1. SrBi2O6 in No. 162, gap: HSE06, wavelength: 589, thickness: 500: r2SCAN with spin-orbit coupling, by independent particles and with the shift to HSE06's gap variation of the optical absorption onset with polarisation (SOC included) 0.01 eV, absorption coefficient at 589 nm with SOC 0 per μm, maximum theoretical photovoltaic efficiency of a 500 nm thick absorber layer including spin-orbit coupling 3.7 %, high-frequency dielectric constant in the independent-particle approximation with spin-orbit coupling 4.07, Abbe number with SOC 14.9
2. PbS3 in P21/m, gap: HSE06, wavelength: 589, thickness: 500: r2SCAN with spin-orbit coupling, by independent particles and with the shift to HSE06's gap variation of the optical absorption onset with polarisation (SOC included) 0.80 eV, absorption coefficient at 589 nm with SOC 28.62 per μm, maximum theoretical photovoltaic efficiency of a 500 nm thick absorber layer including spin-orbit coupling 17.8 %, high-frequency dielectric constant in the independent-particle approximation with spin-orbit coupling 12.35
3. HgCd2Se2S in No. 44, gap: HSE06, wavelength: 589, thickness: 500: r2SCAN with spin-orbit coupling, by independent particles and with the shift to HSE06's gap variation of the optical absorption onset with polarisation (SOC included) 0.03 eV, absorption coefficient at 589 nm with SOC 8.08 per μm, maximum theoretical photovoltaic efficiency of a 500 nm thick absorber layer including spin-orbit coupling 29.7 %, high-frequency dielectric constant in the independent-particle approximation with spin-orbit coupling 6.99
4. MgHgTe2 in R3m, gap: HSE06, wavelength: 589, thickness: 500: r2SCAN with spin-orbit coupling, by independent particles and with the shift to HSE06's gap variation of the optical absorption onset with polarisation (SOC included) 0.17 eV, absorption coefficient at 589 nm with SOC 9.99 per μm, maximum theoretical photovoltaic efficiency of a 500 nm thick absorber layer including spin-orbit coupling 24.1 %, high-frequency dielectric constant in the independent-particle approximation with spin-orbit coupling 8.13
5. Ag2HgGeSe2S2 in No. 5, gap: HSE06, wavelength: 589, thickness: 500: r2SCAN with spin-orbit coupling, by independent particles and with the shift to HSE06's gap variation of the optical absorption onset with polarisation (SOC included) 0.24 eV, absorption coefficient at 589 nm with SOC 10.07 per μm, maximum theoretical photovoltaic efficiency of a 500 nm thick absorber layer including spin-orbit coupling 29.8 %, high-frequency dielectric constant in the independent-particle approximation with spin-orbit coupling 8.08